First-principles data

formula  space group  case  functional  remark  electron affinity [eV]  lab value
(001)-oriented SC16 gallium monoarsenide surface  -  7.1 Å thick film  DFT-r2SCAN  -  3.9  GaAs (cubic, F-43m): electron affinity = 4.07 eV
Bi2O2Se  I4/mmm  (101) surface, 7.5 Å film  HSE06@PBE  -  2.9  -
HgTe  -  (110) film, about 12 Å thick, with Se for the outermost Te  SCAN  -  5.0  -
Bi3SbS3Te3  -  neutral S vacancy (next to 5 Bi and 1 Sb) in a sheet, 20-atom cell  DFT-PBE  doubtful  4.5  -
(001)-oriented hafnium zirconate surface  P2_1  5.2 Å thick film  DFT-PBEsol  -  1.5  -
(010)-oriented Hg2ZnSSe2 surface  Cm  6.3 Å thick film  DFT-PBE  -  4.5  -
(11-20)-oriented ZnHg2S2Se surface  P3m1  8.3 Å thick film  DFT (LDA)  -  4.8  -
indium monoantimonide  -  thin film exposing the (110) face, ~9 Å thick  HSE06@PBE  -  3.7  -
(11-20)-oriented InAlSb2 surface  R3m  9.1 Å thick film  DFT-PBE  -  3.9  -
(100)-oriented zirconium(IV) oxide surface  Pca2_1  8.0 Å thick film  r2SCAN+rVV10  doubtful: the cells may differ in a second way, such as a distortion that only some of them made, so their differences needn't come from the stated change  3.6  ZrO2 (phase not stated): electron affinity = 2.5 eV
Sr3As4  Fdd2  (010) surface, 4.4 Å film  WC  -  2.3  -
BiSbTe3  Cm  two-dimensional crystal, N = 2 layers  PBE+D3(BJ)  doubtful  4.0  -
(11-20)-oriented Hg4CdSeTe4 surface  R3m  9.1 Å thick film  r2SCAN0  -  3.8  -
galena (lead monosulfide)  Fm-3m  (001) surface, 8.9 Å thick film  DFT-r2SCAN  -  3.3  PbS (Fm-3m): electron affinity = 4.6 eV (300 K)
(10-10)-oriented wurtzite indium monophosphide surface  P6_3mc  14.5 Å thick film  DFT-PBE  -  4.3  InP (zinc blende, F-43m): electron affinity = 4.38 eV (300 K)
ilmenite CdSnO3  R-3  (0001) surface, 14.8 Å film  DFT-PBE  -  4.5  -
(110)-oriented thortveitite-type magnesium diarsenate surface  C2/m  10.3 Å thick film  HSE06@PBE  -  4.0  -
(110)-oriented chalcopyrite cadmium germanium diarsenide surface  -  8.4 Å thick film  MS2  -  4.4  -
(10-10)-oriented wurtzite indium mononitride surface  P6_3mc  12.4 Å thick film  rev-vdW-DF2  -  5.2  InN (P63mc): electron affinity = 5.8 eV (approximate value)
(10-10)-oriented wurtzite zinc monoselenide surface  P6_3mc  3.5 Å thick film  DFT-PBE  -  3.5  ZnSe (F-43m): electron affinity = 4.06 eV
(110)-oriented ditantalum pentoxide surface  Cmmm  11.1 Å thick film  DFT-PBEsol  -  4.2  Ta2O5 (phase not stated): electron affinity = 3.3 eV
CdZnS2  P3m1  (11-20) surface, 5.9 Å film  DFT-PBEsol  -  3.8  -
(110)-oriented ScAlN2 surface  P4/mmm  4.3 Å thick film  DFT-PBEsol  -  2.5  -
w-BN  P63mc  (11-20) surface, 12.8 Å film  RPBE  -  2.6  BN (cubic, F-43m): electron affinity = -0.3 eV
MgSn4GeO6  -  two-dimensional crystal  DFT-PBEsol  doubtful  2.9  -
LiBiCl2Br2  Cmmm  two-dimensional crystal, 1-layer  PBE0@PBE  -  3.1  -
(11-20)-oriented AlInO3 surface  R3c  5.2 Å thick film  DFT-r2SCAN  -  4.5  -
(10-10)-oriented MgZnSe2 surface  P6_3mc  3.6 Å thick film  DFT-HSE06  -  3.1  -
(110)-oriented chalcopyrite copper aluminum selenide surface  -  3.9 Å thick film  DFT (LDA)  -  3.7  -
B6C3SeS2  -  two-dimensional crystal  DFT-HSE06  doubtful  3.1  -
3R-MoSSe  R3m  sheet, 2 layers  optB88-vdW  doubtful  4.0  -
MgZnO2  R3m  (11-20) surface, 9.7 Å film  HSE06@PBE  -  3.4  -